formula & symmetry & system & functional & result \\
\hline
Ga$_{2}$Al$_{2}$SnO$_{8}$ & No. 12 & [001] axis strained uniaxially by +2% & revPBE & hole effective mass (harmonic mean over directions) 2.775 m₀; strain energy 2.906 meV per atom; uniaxial normal stress (compression negative) 4.022 GPa \\
HgPbSe$_{2}$ & No. 156 & - & DFT (PBE) & hole effective mass (harmonic mean over directions) 0.581 m₀ \\